Computed values

An ordered monolayer of the carboxylic acid C8H8O2 (R-COOH → RCOO* + H*, R = benzyl, H* on a surface anion) on clean (101) facet of anatase-phase TiO2 was studied in BEEF-vdW on rev-vdW-DF2 geometries (remark: this kind of calculation missed its lab check), where its packing density with the lowest energy per molecule (out of 2.58, 3.45 and 5.17) equals 2.58 molecules/nm². An ordered monolayer of the alcohol C10H5F17O (R-OH → RO* + H*, R = 1H,1H,2H,2H-perfluorodecyl, H* on a surface anion) on bare wurtzite ZnO(10-10) was studied in optB88-vdW on rev-vdW-DF2 geometries (remark: this kind of calculation missed its lab check; at one density or more, protons moved, so the layer isn't quite the equation's product), where its packing density with the lowest energy per molecule (out of 1.99, 2.39 and 2.98) equals 1.99 molecules/nm².